| Compound | Space group | Case | Functional | Result |
|---|---|---|---|---|
| rhombohedral LaAu₄AgGa₂ | R3̄m | Ag-site Pd, 1 in every 4 substituted | r2SCAN | N(E) within ~0.4 eV of EF 0.353 states/eV per atom |
| orthorhombic ordered Ba₀.₅Sr₀.₅MgAg | Fmm2 | - | LDA | N(E) within ~0.4 eV of EF 0.633 states/eV per atom |
| triclinic In₃GaAl₂N₃AsP₂ | P1 | - | HSE06 | N(E) within ~0.4 eV of EF 0.093 states/eV per atom |
| hexagonal TiNiSi | P6̄2m | - | HSEsol | N(E) within ~0.4 eV of EF 0.382 states/eV per atom |
| monoclinic Ru₄IrRh₃Co₆ | Pm | - | r2SCAN | N(E) within ~0.4 eV of EF 1.024 states/eV per atom; spin polarisation near the Fermi level -33.44 %; maximum atom-resolved spin moment 2.047 Bohr magnetons |
| ScZrCoZn | F-43m | Hf substituting for Zr, 12.5% Hf | PBEsol | N(E) within ~0.4 eV of EF 0.786 states/eV per atom; net magnetic moment of the simulation cell (spin only) 0.090 Bohr magnetons; maximum atom-resolved spin moment 0.465 Bohr magnetons |
| hexagonal HfSe | P6₃/mmc | neutral Hf-site vacancy, supercell size: 36 atoms | HISS | N(E) within ~0.4 eV of EF 0.270 states/eV per atom |
| Mg3Zr | P4/mmm | - | optB86b-vdW | N(E) within ~0.4 eV of EF 0.612 states/eV per atom |
| monoclinic Li₂Ta₃N₅ | C2/m | Ta-site Nb (site 2 of 3), doped with 16.7% niobium | BLYP | N(E) within ~0.4 eV of EF 0.161 states/eV per atom |
| tetragonal ordered Mn₂FeGe₀.₅Si₀.₅ | P4̄m2 | neutral antisite Fe on the Si sublattice, supercell size: 32 atoms | r2SCAN | N(E) within ~0.4 eV of EF 0.709 states/eV per atom; spin polarisation near the Fermi level 2.73 %; net magnetic moment of the simulation cell (spin only) 63.11 Bohr magnetons; maximum atom-resolved spin moment 3.225 Bohr magnetons |
| monoclinic Si₁₁C₃ | Cm | - | GFN1-xTB (tight binding) | N(E) within ~0.4 eV of EF 0.105 states/eV per atom |
| monoclinic Mg₃Ni₄P₄ | C2/m | neutral B at an interstitial site, supercell size: 33 atoms | HSE06 | N(E) within ~0.4 eV of EF 0.265 states/eV per atom |
| monoclinic HfTaNbWC₄ | Cm | - | r2SCAN | N(E) within ~0.4 eV of EF 0.304 states/eV per atom; arithmetic mean of the Voigt and Reuss shear moduli 220.7 GPa; aggregate Young's modulus Y (VRH) 537.7 GPa; formation energy referenced to the Cm phases of HfNb₂WC₄ and HfTa₂WC₄ -0.927 meV atom⁻¹; Poisson's ratio from the Hill-averaged bulk and shear moduli 0.218; longitudinal wave speed cL in a polycrystal 6.956 km/s |
| monoclinic TiWCoPtSi₄ | Cm | - | EV93 | N(E) within ~0.4 eV of EF 0.533 states/eV per atom |
| tetragonal Sc₄RhAg₃ | P4/mmm | - | OFR2 | N(E) within ~0.4 eV of EF 0.806 states/eV per atom |
| monoclinic Ge₃Bi₂Te₆ | Cm | Te-site Sb (site 4 of 6), 1 in every 18 substituted | r²SCAN+rVV10 | N(E) within ~0.4 eV of EF 0.172 states/eV per atom |
| cubic manganese | Fm3̄m | - | r2SCAN | N(E) within ~0.4 eV of EF 1.326 states/eV per atom |
| Pd2AuSe3 | P-3m1 | neutral Pd interstitial, 36-atom cell | r2SCAN | N(E) within ~0.4 eV of EF 0.333 states/eV per atom |
| hexagonal ScNi₂Al₃ | P6₃/mmc | neutral antisite Al on the Ni sublattice, supercell size: 48 atoms | r²SCAN+rVV10 | N(E) within ~0.4 eV of EF 0.392 states/eV per atom |
| C14 Be2W | P63/mmc | Ta substituting for W, 1 in 12 | TM | N(E) within ~0.4 eV of EF 0.257 states/eV per atom |
| A15 Mo₃Pt | - | - | AM05+SOC | N(E) within ~0.4 eV of EF 1.023 states/eV per atom |
| W4Ir5Zn | P4/mmm | neutral Ir vacancy (site 2 of 3), 40-atom cell | r2SCAN | N(E) within ~0.4 eV of EF 0.479 states/eV per atom |
| hexagonal Mg₂IrAl₃ | P6₃/mmc | - | MS-PBEl | N(E) within ~0.4 eV of EF 0.394 states/eV per atom |
| trigonal K₃ZrNb₂O₉ | P3̄m1 | - | r²SCAN+D3(BJ)+SOC | N(E) within ~0.4 eV of EF 0.389 states/eV per atom |